{"formula": "SrCeO₃", "sg": "R3c, No. 161", "case": "temperature: 600", "xc": "Boltzmann equation in the hybrid HSE06", "mean relative phonon linewidth at 600 K (BTE, HSE06) [%]": 8.12}
{"formula": "SrV4O9", "sg": "P4/n", "case": "temperature: 600", "xc": "Boltzmann equation in the hybrid HSE06", "mean relative phonon linewidth at 600 K (BTE, HSE06) [%]": 3.16, "wave-like tunneling fraction of κL at 600 K from the Boltzmann transport equation with HSE06 [%]": 16.73}